{"compound": "single Sn_Si substitution 2.7 Å below the Si-terminated (101̄1) surface of hexagonal MoSi₂", "method": "BEEF-vdW on rescaled rev-vdW-DF2 geometries", "remark": "the same calculation in rev-vdW-DF2 missed its lab check on pure metals", "E_f(Sn_Si) with μ_Sn from solid α-Sn and μ_Si from solid Si [eV]": 2.02, "energy of segregation from the corresponding site 4.5 Å deep to this site (negative if favorable) [eV]": -0.18}
{"compound": "Pd at one outermost-plane Si site of the Si-terminated C49-TiSi₂(021) slab", "system": "axis setting a < c < b", "method": "r2SCAN+rVV10 on rescaled rev-vdW-DF2 geometries", "remark": "the same calculation in rev-vdW-DF2 missed its lab check on pure metals; the real surface would probably be partly covered by its own adatoms; metastable, as the impurity lies lower away from the site", "E_sub (Pd replacing Si, solid Pd and Si as references) [eV]": -0.09, "energy of segregation from the corresponding site 5.4 Å deep to this site (negative if favorable) [eV]": -0.68}
{"compound": "Mg substituting for one Si atom in the top layer of Si/Ti-terminated Ti₅Si₃(0001)", "system": "Mg does not stay on-site when relaxed", "method": "r2SCAN+rVV10 on rescaled rev-vdW-DF2 geometries", "remark": "the same calculation in rev-vdW-DF2 missed its lab check on pure metals; the slab may have a lower magnetic state; not fully relaxed", "E_sub (Mg replacing Si, solid Mg and Si as references) [eV]": 2.02}